First-principles data

According to r²SCAN, NiCd [Fd-3m, cubic] has a magnetic moment per atom of 0.2 μB per atom.
At the r2SCAN+rVV10 level, Ru2TiGe [Fm-3m, cubic] shows a magnetic moment per atom of 0.0 μB per atom.
According to r2SCAN+D4, SiB2C4SOClF27 [P1, triclinic] has a magnetic moment per atom of 0.0 μB per atom.
According to r2SCAN+rVV10, K3NaSn4O6 [R3, rhombohedral] has a magnetic moment per atom of 0.0 μB per atom.